DFT results

* USb2O6 (C2/m): r2SCAN Sb-s weight at the VB edge 26 %